First-principles data

Q: What does r2SCAN+rVV10 give for perovskite SrTiO3 with 2 Gd for Sr and 1 Sr vacancy in 8 formula units (lowest arrangement found, stress-free, space group Pmm2, pseudocubic axes a ≤ b ≤ c) (remark: not checked against measurements; omits the quantum motion that keeps real SrTiO3 non-polar; includes local shifts around the defects)?
A: The mean polar displacement Δ_Ti along a is 0.000 Å, the average polar displacement of Ti along b is 0.000 Å and the average polar shift of Ti in the c direction is 0.182 Å.

Q: What does DFT (LDA) give for perovskite SrTiO3 with 1 La for Sr and 1 Na for Sr in 4 formula units (lowest arrangement found, stress-free, space group Amm2, pseudocubic axes a ≤ b ≤ c) (remark: not checked against measurements; functionals disagree on how polar it is; omits the quantum motion that keeps real SrTiO3 non-polar; includes local shifts around the defects)?
A: The mean polar displacement Δ_Ti along a is 0.000 Å, the average polar displacement of Ti along b is 0.000 Å and the average polar shift of Ti in the c direction is 0.009 Å.

Q: What does DFT-PBEsol give for TiO2 (anatase, 8 f.u.) with Zn on 1 of the Ti sites and 2 H in interstitial positions (most stable arrangement identified, P1 cell fully relaxed at 0 GPa, ideal anatase axis convention with a ≤ b) (remark: not checked against measurements; includes local shifts around the defects)?
A: The mean polar displacement Δ_Ti along a is 0.027 Å, the average polar displacement of Ti along b is 0.009 Å, the average polar shift of Ti in the c direction is 0.001 Å and the P_ion (formal charges) is 2.7 μC cm⁻².

Q: What does DFT (LDA) give for BaTiO3 with the perovskite structure (sp. gr. R3m, zero applied stress, pseudo-cubic basis with c ≥ b ≥ a) (remark: not checked against measurements)?
A: The mean polar displacement Δ_Ti along a is 0.077 Å, the average polar displacement of Ti along b is 0.077 Å and the average polar shift of Ti in the c direction is 0.077 Å.